DFT results

MgCoCrS4 [Imma]
functional: DFT-r2SCAN
remark: without LO-TO splitting
highest phonon wavenumber at q = 0 (without LO–TO splitting): 408 cm^-1

LaCrIrO6 [P-31c]
functional: r²SCAN+U
remark: without LO-TO splitting
highest phonon wavenumber at q = 0 (without LO–TO splitting): 712 cm^-1

ZrSnTe [P4/nmm]
functional: DFT-r2SCAN
remark: without LO-TO splitting
highest phonon wavenumber at q = 0 (without LO–TO splitting): 212 cm^-1

KCa4(BO3)3 [Ama2]
functional: DFT-r2SCAN
remark: without LO-TO splitting
highest phonon wavenumber at q = 0 (without LO–TO splitting): 1313 cm^-1

Cr8O21 [P-1]
functional: r²SCAN+U
remark: has imaginary modes; without LO-TO splitting
highest phonon wavenumber at q = 0 (without LO–TO splitting): 1088 cm^-1

LaAlGeO5 [C2/c]
functional: DFT-r2SCAN
remark: has imaginary modes; without LO-TO splitting
highest phonon wavenumber at q = 0 (without LO–TO splitting): 820 cm^-1

BaSr2F8 [Immm]
functional: DFT-r2SCAN
remark: has imaginary modes; without LO-TO splitting
highest phonon wavenumber at q = 0 (without LO–TO splitting): 402 cm^-1

BaVAs2O8 [P21/c]
functional: r²SCAN+U
remark: without LO-TO splitting
highest phonon wavenumber at q = 0 (without LO–TO splitting): 1048 cm^-1